* F-Si(100)(2×1) with one Si-F bond on each dimer atom, one impact of a neutral 25 eV Cl atom, normal incidence, aimed 0.1 Å from the highest Si atom, on a line passing 0.59 Å from an F 1.5 Å above the top and 0.10 Å from an Si at the top, slab at 0 K: r²SCAN (remark: not checked against measurements; one trajectory, not a mean) permanent energy change from the Cl impact (relaxed slab with the Cl and any ejected species at rest, vs. untouched slab and free projectile) 1.50 eV